First-principles data

PBEsol predicts that W3MoSe4TeS3 in Pm (remark: doubtful: it includes the strain energy of another functional's geometry) has an energy of mixing from W3MoSe4Te4 and W3MoSe4S4 in the Pm structure of 8.311 meV/atom. r²SCAN+rVV10 predicts that W3MoSe4Te3S in Pm (remark: doubtful: it includes the strain energy of another functional's geometry) has an energy of mixing from W3MoSe4Te4 and W3MoSe4S4 in the Pm structure of 15.55 meV/atom.